According to DFT (r2SCAN), ZnAl2SiN4 [I-4, #82] has a computed band gap of 3.94 eV.
At the DFT-PBEsol level, Li2Si13C13 [P3m1, #156] shows a volume of 10.6 Å³/atom.
At the DFT (r2SCAN) level, Ag2Sn2Ge3P6 [I-42m] shows a density of 5.00 g/cm³, an energy above competing phases of 34 meV/atom and a cohesive energy of 3.43 eV/atom.
At the r2SCAN, of the electrons alone, at long wavelengths level, BaLaScZrO6 [Pmc21, #26] shows a birefringence of 0.026 and a refractive index of 2.137.
According to r2SCAN+U with independent particles and HSE06's gap, at long wavelengths, CoFe3Rh8O16 [P-4m2, #115] (gap: HSE06, wavelength: 496, thickness: 200) has a long-wave refractive index by independent particles of 2.63 and a long-wave birefringence by independent particles of 0.056.
At the DFT (r2SCAN) level, Ra2SiO4 [C2/m] shows a computed band gap of 4.46 eV.
At the DFT (r2SCAN) level, a (11-23)-oriented surface of Sc2TiC3 [P-3m1, #164] shows a surface energy of 0.65 J/m2.
According to DFT (r2SCAN), BaSb2O6 (barium metaantimonate) [P-31m, #162] (temperature: 300) has a lattice thermal conductivity in its best direction at 300 K by the Boltzmann equation in r2SCAN of 10.60 W/(m K), a mean lattice thermal conductivity with one isotope of each element at 300 K by the Boltzmann equation in r2SCAN of 8.44 W/(m K), a share of the heat-carrying phonons' scattering that is by four-phonon collisions at 300 K by the Boltzmann equation in r2SCAN of 7.0 %, a free path beyond which half of the heat is carried at 300 K by the Boltzmann equation in r2SCAN of 25.3 nm, a lattice thermal conductivity along a at 300 K by the Boltzmann equation in r2SCAN of 10.60 W/(m K) and a lattice thermal conductivity along b at 300 K by the Boltzmann equation in r2SCAN of 10.60 W/(m K).
At the the Boltzmann equation for a metal (on r2SCAN's electron-phonon coupling, with PBEsol's spin-orbit correction) level, Y2SbTe3 [P-4m2] (spin-orbit: if heavy) shows a phonon-limited resistivity at 300 K in r2SCAN, with any correction for spin-orbit coupling of 21.83 μΩ cm, a phonon-limited resistivity at 300 K along the best direction of 14.65 μΩ cm, a ratio of the highest to the lowest resistivity by direction of 76.27, a mean free path of electrons at 300 K in r2SCAN, with any correction for spin-orbit coupling of 13.6 nm, a Drude lifetime of the electrons at 300 K in r2SCAN, with any correction for spin-orbit coupling of 9.8 fs and a resistivity at 300 K of a square wire 8 nm wide in r2SCAN, with any correction for spin-orbit coupling of 42.8 μΩ cm.
According to hybrid DFT (HSE06), KAgTa2N4 [P-3m1, #164] has a magnetic moment of 0.00 μB/atom.
According to Boltzmann equation in r2SCAN, Mg4ThS6 [Cmcm] (temperature: 300) has a mean lattice thermal conductivity in r2SCAN at 300 K of 2.48 W/(m K), a lattice thermal conductivity in its worst direction at 300 K by the Boltzmann equation in r2SCAN of 1.75 W/(m K), a ratio of the best direction's lattice thermal conductivity to the worst's at 300 K by the Boltzmann equation in r2SCAN of 2.18, a mean width of the phonons, as a share of their frequency, in r2SCAN at 300 K of 2.6 % and a share of the lattice thermal conductivity that is tunnelling between modes at 300 K by the Boltzmann equation in r2SCAN of 20.00 %.
According to full matrix elements in PBEsol, on HSE06's bands, ZnBeS2 [I-42d] (carriers: both) has an electron mobility from full matrix elements of 210 cm²/(V s) and a hole mobility from full matrix elements of 57 cm²/(V s).
According to hybrid DFT (HSE06), A-lanthanum(III) oxide has a magnetic moment of 0.00 μB/atom.
At the r2SCAN with the coupling to phonons level, C14 Laves phase ScTc2 [P63/mmc, #194] shows a Sommerfeld coefficient γ in r2SCAN of 20.53 mJ/(mol K²).
According to HSE06, on the structure from rev-vdW-DF2, PbSe (lead monoselenide) [Cmcm, #63] has an electronic permittivity in HSE06 of 14.68. In experiments on PbSe (rocksalt, Fm-3m), the electronic permittivity is 23 (300 K).
According to r2SCAN+U, NiGeO3 [Pnma, #62] has a bulk modulus of 153 GPa.